Calculated properties

Crystal; Space group; System; Theory; Remark; Result
amorphous In-Ga-Zn-O (In:Ga:Zn = 2:1:3); -; "Zn atom (bonded to 5 O; 2.54 Å from the defect) at interstitial H (charge -1; as a hydroxyl; nearest metals Zn at 2.3 Å, Zn at 2.4 Å, Zn at 2.5 Å, Zn at 2.6 Å and In at 2.8 Å)"; HSE06 on r²SCAN geometries; "such values missed their lab check; a learned potential made the glass; metals trap two of the electrons, and in HSE06 such forms are almost never as stable as charge +1; includes a lasting rearrangement of the glass"; ⁶⁷Zn quadrupolar coupling constant C_Q 26.2 MHz
bixbyite indium oxide; -; F–H complex (F_i–H_i), M_tot = 1 μ_B at q = +1, M_tot = 0 μ_B at q = 0; HISS; "from an extrapolated curve; such values missed their lab check"; "E_rel (q = +1, from the q = 0 geometry) 0.99 eV; mean number of phonons emitted (Huang–Rhys factor) on relaxing in charge state +1 from the charge 0 geometry 34"
a-InGaZnO4 terminated by OH at an areal density of 6.9 nm⁻²; -; band of the symmetric Si-H stretch of SiH2 bonded to two O (one mode per cell) at the reacting site after the step O-SiH2(NEt2)* + H2O → O-SiH2(OH)* + HNEt2 (earlier: SiH2(NEt2)2 binds at O-H and loses NEt2 as HNEt2), cell area 1.2 nm²; DFT-PBEsol; "not checked against measurements; one small patch, and a learned potential made the glass; the product may have lower forms"; IR band intensity per simulation cell (electric field along the surface normal) 6.4 km/mol
α-alumina; -; Ge dopant on an Al site (Ge_Al), M_tot = 0 μ_B at q = -1, M_tot = 1 μ_B at q = -2; DFT-HSE06; one charge is never the lowest (negative U); "ΔQ (-1/-2) 4.42 amu^½ Å; ΔR_max between charge states -1 and -2 0.48 angstrom"
a 6-atom Co cluster on bare RuAl(110); -; unreacted with the surface; RPBE; the same calculation in r2SCAN+rVV10 missed its lab check; energy difference between heaped or upright and flat-lying structures (former minus latter) 0.55 eV
α-cristobalite SiO2(101) surface with 4.9 single silanol groups/nm²; -; "reaction O-SiH3* + Me2NNH2 → O-SiH2(NHNMe2)* + H2 (co-reactant's ligand exchange; following O-H* + SiH3(NiPr2) → O-SiH3* + HNiPr2; the grafted Si is bonded to one O of the surface), 1.63 nm² supercell"; HSE06-D3(BJ)//r²SCAN+rVV10; -; lowest unoccupied energy level of the product slab with respect to vacuum, without any gaseous by-product -1.15 eV
hydrogen-terminated 4H-SiC(0001) with one Si-H bond per top-layer Si atom; -; etch step (*C)3Si• + SF6(g) → (*C)3SiF + SF5(g) (the dangling bond taking F from SF6), 0.98 nm² surface cell; rev-vdW-DF2//r²SCAN+rVV10; "r2SCAN+rVV10 missed its lab check on barriers; on the hexagonally stacked one of this polytype's two terraces; semilocal DFT tends to lower or remove radicals' barriers"; "Ea (from the adsorbed state) -0.08 eV; saddle-point energy relative to the separated-reactant asymptote -0.23 eV; energy barrier for the back reaction from the adsorbed product complex 2.42 eV; maximum energy increase from any state to any later state along the reaction path, counting desorption 0.26 eV"
gas-phase dissociative electron attachment e⁻ + Ni(MeCp)H → Ni(MeCp)⁻ + H; -; -; CCSD(T)//ωB97X-D3(BJ); "not checked against measurements; a ground state's spin is unsure"; reaction threshold energy from thermochemistry at 0 K 2.09 eV
pseudomorphic Ti on bare cubic TaN(100); -; -; r²SCAN+rVV10; "this method missed its lab check on wetting; includes a change of the substrate itself; a soft, vacancy-free slab, unlike the real crystal"; layer 3 addition energy per atom, relative to the equilibrium bulk metal 0.15 eV
non-crystalline Zn2SiO4; -; reaction Si-O + NH3 → Si-NH2 + H-O of one molecule with one Si-O bond, one representative site: d(Si–O) = 1.63 Å, attacked Si neighbors 4 O, leaving O neighbors 1 Si + 2 Zn, ∠Si–O–X = 124°, 129° from this bond; rev-vdW-DF2 on r²SCAN+rVV10 geometries; "barely checked against measurements; a learned potential made the glass; other bonds change too; probably about 0.2 eV too low, to judge by coupled cluster on molecules; the search is unsure in glasses with a metal; the attacked bond doesn't fully break; counted from a lower form of the glass"; energy of the transition state with respect to the separated reactants (free molecule and glass) 1.73 eV
bare Ge(100), with buckled dimers (p(2×2)); -; reaction Ti(OiPr)4 → Ti(OiPr)3* + OiPr* (dissociative adsorption), 1.28 nm² surface cell; rev-vdW-DF2//r²SCAN+rVV10; not checked against measurements; "adsorption energy prior to reaction, negative for binding -1.50 eV; reaction energy ΔE, separated reactants → product -1.35 eV; energy of the product at the best site found, relative to the separated reactants -1.52 eV"
wet acid-etch step in which aqueous H3O⁺ hydrolyses the Si-O bond of SiH(CH3)2-OSiH3 (silylated oxide or low-k film cluster model); -; 3 additional explicit H₂O, etchant at 1 mol L⁻¹, associative reaction path; r²SCAN-D4/SMD//B3LYP-D4; "this method missed its lab check; in ωB97M-V/SMD it lies below a neighboring minimum, so is no barrier from that side; probably too high, as the hydronium must stay beside the bond"; "free energy of TS1 with respect to the isolated reactants at 25 °C (Si–O formation with 2 H transfers) 83.1 kJ mol⁻¹; ΔG_TS2 relative to the free reactants (Si-O breaking, T = 25 °C) 73.9 kJ mol⁻¹"
O-deficient, Ba-doped monoclinic Hf0.5Zr0.5O2 (P21/c), 3.12% of cation sites holding Ba and 1.56% of O sites empty for charge neutrality; -; in-plane lattice fixed to the polar phase's (001) plane at 0% biaxial strain, most stable orientation of this phase, one Zr16Hf15BaO63 special quasirandom structure; DFT-PBEsol; not checked against measurements; energy relative to the polar orthorhombic Pca2_1 film -34.3 meV per formula unit
wurtzite aluminum nitride; -; Si–vacancy complex (Si_Al–V_Al), q = -1, S = 1/2, approximately C1 symmetry; DFT-HSE06; -; "N↑ − N↓ summed over all Al atoms 0.01 electrons; N↑ − N↓ summed over all N atoms 0.99 electrons; N↑ − N↓ summed over all Si atoms 0.00 electrons"
strained H/GaN(0001) (ε∥ = −1.5%, H-covered away from the active site); -; "reaction NH3(g) + CH3* → NH2* + CH4(g) (exchange with a surface group; the molecule's H atom bonds to the surface group's C atom, and the rest of the molecule stays on the surface) at a surface Ga atom, 0.75 ML H coverage, H on an adjacent Ga, 1.02 nm² surface cell"; transition-state theory on ωB97M-V//r²SCAN+rVV10; not checked against measurements; "decadic logarithm of the rate per available site in 1/s, from the gas phase over the barrier, at 1 Torr and 700 °C 3.4; decadic logarithm of the rate per available site in 1/s, from the gas phase over the barrier, at 1 Torr and 900 °C 3.2; decadic logarithm of the rate per available site in 1/s, from the gas phase over the barrier, at 1 Torr and 1100 °C 3.0; log10(k/s⁻¹) from the adsorbed state at 700 °C 5.0; log10(k/s⁻¹) from the adsorbed state at 900 °C 6.4; log10(k/s⁻¹) from the adsorbed state at 1100 °C 7.4"
Te diffusion in bulk fcc Rh; -; -; DFT-PBEsol; the same calculation in r2SCAN missed its lab check; "substitutional Te energy relative to the most stable Te site there 0.00 eV; relative energy of the substitutional Te–vacancy pair on Rh sites, referenced to the most stable Te state there 1.45 eV"
2H-tungsten disulfide; P6_3/mmc; K dopant on a W site (K_W); DFT-HSE06; "not converged with the cell's size; a lower state may be missing"; zero-phonon transition energy for electron capture by the q = -1 defect 0.80 eV
interstitial H near the interfaces of the Si(001)/SiO2/ZrO2 stack; -; 2.7 Å into the amorphous SiO2 from interface 3, the second interface of SiO2 with ZrO2, bonded to 1 O at charge +1, bonded to 1 Si at charge -1, Fermi level at the VBM of Si, against H2 molecules; DFT-r2SCAN; "one site in one model; not checked against measurements"; "formation energy, charge state +1 0.20 eV; formation energy, charge state -1 1.03 eV"
unmodified tungsten (110); -; ordered monolayer of the carboxylic acid C8H8O2 (R-COOH → RCOO* + ½ H2, R = benzyl), molecular coverage 4.72 nm⁻², 2 per periodic cell; rev-vdW-DF2; "this kind of calculation missed its lab check; a carboxylate has bent over, and binds through its carbon too"; monolayer thickness (top atom of the uncoated surface to top atom of the molecules, excluding H) 7.3 angstrom
O at an interstitial site near the interface between the WSe2 monolayer and its amorphous HfO2 overlayer; -; 0.1 Å into the monolayer WSe2 from interface 1, bonded to 1 Hf + 1 Se at charge 0, bonded to 3 Hf at charge -2; HISS; "one site in one model; shallow levels aren't counted; the defect moves or rebonds away from this site; its depth differs with its charge"; charge state stable throughout the bandgap of single-layer WSe2 -2 e
a free-standing (211) film of 5 cation layers cut from antipolar orthorhombic (Pbca) ZrO2; -; indexed on a 10.1 × 5.3 × 5.1 Å cell, with 3 HF taken up on each face per 91 Å² cell; r²SCAN+rVV10; "the same calculation in HSE06 missed its lab check; sensitive to the arrangement of H; the k-mesh can miss a band edge"; ionisation energy from the bulk band edge (mean of both faces) 7.17 eV
interstitial Rh in Si-rich a-SiN:H (13 at.% H); -; charge state q = 0, lowest-energy site per supercell, averaged over supercells; DFT-r2SCAN; "not checked against measurements; the glass is a bond-switching model"; "insertion energy relative to bulk Rh 0.54 eV; solution energy relative to an isolated Rh atom -4.86 eV"
initially bare tetragonal SrTiO3(001), SrO-ended, after replacing 2.5 O per nm² by S; -; reaction O(surface) + H2S(g) → S(surface) + H2O(g), 1.21 nm² surface cell; RPBE//r²SCAN+rVV10; not checked against measurements; "avg. reaction energy, zero to current coverage -1.03 eV; mean energy change of the reaction on going from 0.8 nm⁻² to this coverage -0.91 eV"
Cu(dmap)2* → Cu(CH3N(CH3)CH2C(CH3)O)(dmap)* + H*, θ-CuAl2(001) (Al-terminated), 2.7 C2H5 nm⁻² precoverage; -; 1.83 nm² cell, dmap: 1-dimethylamino-2-propoxide; harmonic transition-state theory on RPBE//rev-vdW-DF2; "may be too fast, as any rise to the separated fragments isn't counted; further bonds break past the saddle"; base-10 logarithm of the reaction probability per incident gas molecule at 300 °C, if not blocked by the layer -4.6
8-formula-unit perovskite BaTiO3 cell containing 1 Al in place of Ti and 1 H on interstitial sites; -; lowest-energy config. found, stress σ = 0, s.g. P1; r²SCAN+rVV10; not checked against measurements; "relative contribution of O orbitals to the VB edge 0.98; Ti-projected weight of the conduction band edge 0.92; O-projected weight of the conduction band edge 0.07"
CH2OH adsorbed on the (111) face of iridium already covered with 1.9 cyclopentadienyl ligands per square nanometer; -; surface cell area 1.61 nm²; rev-vdW-DF2; the layer has a lower arrangement that the search missed; "net charge of the adsorbed species by Bader analysis -0.14 e; work function change upon adsorption, ΔΦ -0.08 eV; ω_max of the adsorbate (harmonic) 3397 1/cm"
protonolysis reaction SiH(CH3)3(g) + CH3CH2OH(g) → Si(CH3)3(OCH2CH3)(g) + H2(g); -; -; ωB97M-V//ωB97X-D3(BJ); -; "Eckart tunnelling factor κ at 100 °C for the highest TS 1.7; Eckart tunnelling factor κ at 200 °C for the highest TS 1.4; Eckart tunnelling factor κ at 300 °C for the highest TS 1.2; Eckart tunnelling factor κ at 400 °C for the highest TS 1.2"
SiO2/Si0.5Ge0.5(001) strained to Si; -; "Si atom (bonded to 1 H at 1.47 Å, 2 O at 1.62 to 1.76 Å and 1 Si at 2.31 Å; bonded to the added H; 0.2 Å into the Si0.5Ge0.5 from the interface) at interstitial H (charge +1; 0.4 Å into the amorphous SiO2 from the interface) in a stack"; DFT-HSE06; "one small model of the interface; the alloy is an ordered stand-in; includes a wider rearrangement of the stack"; net charge on Si from ground-state IAO population analysis 1.08 e
amorphous In-Ga-Zn-O (In:Ga:Zn = 5:1:6); -; "O atom (bonded to 1 In, 1 Ga and 2 Zn; 2.85 Å from the defect) at an O vacancy (charge 0; the missing O was bonded to 2 In and 2 Zn; nearest metals In at 1.6 Å, In at 1.9 Å, Zn at 2.3 Å, Zn at 2.7 Å and Zn at 2.9 Å)"; LAK on r²SCAN geometries; "such values missed their lab check; a learned potential made the glass"; ¹⁷O NMR quadrupolar coupling parameter C_Q -1.89 MHz
Ru(0001) (clean); -; "band of the C-C stretch of CH bonded to two C and Ru (mixed with the bend of CH bonded to two C and Ru; the 4th highest in wavenumber of 4 such; one mode per cell) at the reacting site after the step C5H5* → C5H4* + H* (earlier: Cp is adsorbed alone), cell area 1.0 nm²"; r²SCAN+rVV10; "such values missed their lab check in r2SCAN+rVV10; the product may have lower forms"; ν̃_harm 945 1/cm
AlAs; F-43m; under a constant hydrostatic tension of 2 GPa, in tension along [100], other stresses relaxed, stress and strain counted from the hydrostatic state; RPBE; not checked against measurements; "ideal tensile strength (first maximum of the true stress) 18.8 GPa; engineering tensile strain at peak stress 35 %"
substitutional C on the Si site with added F near the SiO2/4H-SiC{0001} interface; -; depth 3.2 Å in the 4H-SiC, SiO2 on Si-face (0001), interface 1; DFT-HSE06; "one site in one model; its depth differs with its charge; this method missed its lab check"; isotropic C-13 hyperfine coupling of the atom with the largest spin density, charge state 0 105.0 MHz